Computed values

* NiAuSn8 in C222, -3% biaxial strain in the (001) plane, other dimensions held: r2SCAN nearest-neighbor distance averaged over all atoms 2.691 angstrom, d_min(Sn–first shell) 2.655 angstrom, maximum first-shell bond length around tin 3.259 angstrom
* Cu2Al3 in P-3m1, +1.6% biaxial strain in (10-10), no Poisson relaxation: r2SCAN nearest-neighbor distance averaged over all atoms 2.489 angstrom, d_min(Cu–first shell) 2.483 angstrom, maximum first-shell bond length around copper 2.905 angstrom
* NbPt3S3Se5 in P3m1, +2.25% strain along [0001], no Poisson relaxation: r2SCAN+D3(BJ) nearest-neighbor distance averaged over all atoms 2.481 angstrom, d_min(S–first shell) 2.411 angstrom, maximum first-shell bond length around sulfur 2.411 angstrom
* OsS2 in Pnnm, on the lattice of FeS2: r2SCAN nearest-neighbor distance averaged over all atoms 2.162 angstrom, average Os-site bond length (6 nearest neighbors) 2.252 angstrom
* MnTiSb2 in P-3m1, 120° spiral spin structure: PBEsol nearest-neighbor distance averaged over all atoms 2.689 angstrom
* Ba2Pb2As2O in I4/mmm, in the Ba2Ca2As2O lattice: r2SCAN nearest-neighbor distance averaged over all atoms 2.751 angstrom, average Pb-site bond length (2 nearest neighbors) 2.359 angstrom
* ordered Cd0.4Zn0.6S0.4Te0.6 in R3m, +2% biaxial strain in (0001), no Poisson relaxation: HSE06 nearest-neighbor distance averaged over all atoms 2.588 angstrom, d_min(Te–first shell) 2.658 angstrom, maximum first-shell bond length around tellurium 2.833 angstrom
* CrAg3Te4 in P-43m, in the CrAg3Se4 lattice: PBEsol nearest-neighbor distance averaged over all atoms 2.631 angstrom, average Te-site bond length (4 nearest neighbors) 2.631 angstrom
* cubic potassium tantalate, +2% biaxial strain in (110), no Poisson relaxation: HSE06 nearest-neighbor distance averaged over all atoms 2.179 angstrom, d_min(Ta–first shell) 2.014 angstrom, maximum first-shell bond length around tantalum 2.034 angstrom
* Co4Ni5Pt in Amm2, +3.6% [100]/[001] shear strain: PBEsol nearest-neighbor distance averaged over all atoms 2.424 angstrom, d_min(Pt–first shell) 2.479 angstrom, maximum first-shell bond length around platinum 2.633 angstrom
* Mo6Ni7 in R-3m, +3% uniaxial strain along [1-100], other dimensions held: r2SCAN nearest-neighbor distance averaged over all atoms 2.468 angstrom, d_min(Mo–first shell) 2.420 angstrom, maximum first-shell bond length around molybdenum 3.063 angstrom
* Fe2Ni9Pb in P4/mmm, on the lattice of Fe2Ni9Ge: r2SCAN nearest-neighbor distance averaged over all atoms 2.427 angstrom, average Pb-site bond length (12 nearest neighbors) 2.588 angstrom
* MnRhCoSi in F-43m, -3% biaxial strain in (001), no Poisson relaxation: PBEsol nearest-neighbor distance averaged over all atoms 2.445 angstrom, d_min(Si–first shell) 2.445 angstrom, maximum first-shell bond length around silicon 2.445 angstrom
* FeB-type TiSi in Pnma, +3.6% shear strain between [001] and [100]: r2SCAN nearest-neighbor distance averaged over all atoms 2.471 angstrom, d_min(Ti–first shell) 2.544 angstrom, maximum first-shell bond length around titanium 2.799 angstrom
* Co2RhNi2Al5 in Amm2, +1% biaxial strain in the (010) plane, other dimensions held: r2SCAN nearest-neighbor distance averaged over all atoms 2.481 angstrom, d_min(Rh–first shell) 2.498 angstrom, maximum first-shell bond length around rhodium 2.918 angstrom
* La2Y3LuO9 in P3m1, +1.6% biaxial strain in (10-10), no Poisson relaxation: HSE06 nearest-neighbor distance averaged over all atoms 2.323 angstrom, d_min(O–first shell) 2.235 angstrom, maximum first-shell bond length around oxygen 3.218 angstrom
* Hg6SSe2Te3 in Pmm2, on the lattice of Cd6SSe2Te3: PBEsol nearest-neighbor distance averaged over all atoms 2.656 angstrom, average Hg-site bond length (4 nearest neighbors) 2.706 angstrom
* Mn2BiSb3 in Fmm2, in the Ti2BiSb3 lattice: r2SCAN nearest-neighbor distance averaged over all atoms 2.931 angstrom, average Mn-site bond length (10 nearest neighbors) 2.940 angstrom
* beta-mercury sulfide in F-43m, +3.6% strain along [110], no Poisson relaxation: r2SCAN nearest-neighbor distance averaged over all atoms 2.601 angstrom, d_min(S–first shell) 2.601 angstrom, maximum first-shell bond length around sulfur 2.605 angstrom
* Y2Cd3Si2 in C2/m, in the Y2Al3Si2 lattice: r2SCAN nearest-neighbor distance averaged over all atoms 2.600 angstrom, mean first-shell distance at the Cd site 2.911 angstrom
* ordered CdS0.6Se0.4 in Immm, +1.5% [001]/[100] shear strain: HSE06 nearest-neighbor distance averaged over all atoms 2.723 angstrom, d_min(Cd–first shell) 2.703 angstrom, maximum first-shell bond length around cadmium 2.889 angstrom
* SnSbSe2 in P21/m, -1.5% biaxial strain in (001), no Poisson relaxation: r2SCAN nearest-neighbor distance averaged over all atoms 2.653 angstrom, d_min(Sn–first shell) 2.722 angstrom, maximum first-shell bond length around tin 3.240 angstrom
* Ni5Si in Cmmm, +1.6% biaxial strain in (001), no Poisson relaxation: PBEsol nearest-neighbor distance averaged over all atoms 2.442 angstrom, d_min(Si–first shell) 2.447 angstrom, maximum first-shell bond length around silicon 2.489 angstrom
* FePtNi4 in C2/m, +3.6% shear strain between [001] and [010]: PBEsol nearest-neighbor distance averaged over all atoms 2.456 angstrom, d_min(Pt–first shell) 2.511 angstrom, maximum first-shell bond length around platinum 2.581 angstrom
* MgBe3S3Se in Pmm2, in the CdBe3S3Se lattice: r2SCAN nearest-neighbor distance averaged over all atoms 2.211 angstrom, average Mg-site bond length (4 nearest neighbors) 2.428 angstrom
* LaCdPO in R-3m, in the LaZnPO lattice: r2SCAN nearest-neighbor distance averaged over all atoms 2.423 angstrom, average Cd-site bond length (4 nearest neighbors) 2.558 angstrom
* InGaS3 in P61, +2% biaxial strain in (0001), no Poisson relaxation: HSE06 nearest-neighbor distance averaged over all atoms 2.323 angstrom, d_min(In–first shell) 2.513 angstrom, maximum first-shell bond length around indium 2.679 angstrom
* Zn4Be3S6Se in R3m, in the Cd4Be3S6Se lattice: r2SCAN nearest-neighbor distance averaged over all atoms 2.338 angstrom, average Zn-site bond length (4 nearest neighbors) 2.430 angstrom
* Ti2Pt3S3Se7 in P3m1, +5.4% [11-20]/[1-100] shear strain: r2SCAN+D3(BJ) nearest-neighbor distance averaged over all atoms 2.463 angstrom, d_min(Se–first shell) 2.467 angstrom, maximum first-shell bond length around selenium 2.626 angstrom
* Nb2MoO8 in Cmm2, -3.6% strain along [010], no Poisson relaxation: HSE06 (remark: doubtful: two programs disagree under PBEsol) nearest-neighbor distance averaged over all atoms 1.812 angstrom, d_min(Nb–first shell) 1.768 angstrom, maximum first-shell bond length around niobium 2.185 angstrom
* USb2 in P4/nmm, +1.5% uniaxial strain along [110], other dimensions held: PBEsol nearest-neighbor distance averaged over all atoms 3.048 angstrom, d_min(U–first shell) 3.069 angstrom, maximum first-shell bond length around uranium 3.221 angstrom
* Bi3S4 in R-3m, +1.6% biaxial strain in (0001), no Poisson relaxation: r2SCAN+D3(BJ) nearest-neighbor distance averaged over all atoms 2.800 angstrom, d_min(Bi–first shell) 2.742 angstrom, maximum first-shell bond length around bismuth 2.877 angstrom